First-principles data

Rb2Al2BiAsH2 [Pm], -1.6% uniaxial strain along [010] | PET-MAD-S 1.6+D3(BJ) (machine-learned potential) | E_strained − E_unstrained 1.232 meV/atom | uniaxial tensile stress (negative in compression) -0.959 GPa